| formula | space group | functional | enthalpy of formation [eV/atom] |
|---|---|---|---|
| cubic TbIn₆Al | Fm3̄m | r2SCAN | -0.16 |
| IrIn2 | Fm-3m | r2SCAN | -0.28 |